Crystal; Symmetry; System; experimental value; Theory; Work function [eV]
Zr4CN3; C2/m; (010) surface, 4.8 Å film; -; DFT-r2SCAN; 3.51
FeMoSi2; P21; (001) surface, 4.7 Å film; -; DFT-PBE; 3.72
monoclinic FeC2N2S2; C2/m; sheet, layer number N = 1; -; DFT-PBEsol; 4.95
trigonal Li5In4 intermetallic; P-3m1; (11-20) facet, 9.4 Å thin film; -; DFT-r2SCAN; 3.94
tetragonal barium manganese cobalt arsenide BaMnCoAs2 (100) surface; I-4m2; 4.0 Å thin film; -; DFT-PBE; 3.95
tetragonal ruthenium oxide RuO2 (001) surface; P42/mnm; 6.2 Å thin film; RuO2 (P42/mnm): work function 4.8 eV; DFT-PBE; 4.41
monoclinic RuRh intermetallic; C2; (100) facet, 9.1 Å thin film; -; DFT-PBEsol; 4.86
trigonal C7Si (11-20) surface; P3m1; 4.0 Å thin film; -; DFT-PBE; 4.99
1T-CrTe2; -; sheet, 2-layer slab; -; RPBE; 4.97
tetragonal IrPt4 intermetallic; I4/m; (001) facet, 3.9 Å thin film; -; PW91; 5.84
orthorhombic iron nickel boride FeNiB2 (110) surface; Amm2; 4.1 Å thin film; -; DFT-PBEsol; 5.39
1T-TiSe2; -; sheet, 3-layer slab; -; rev-vdW-DF2; 5.55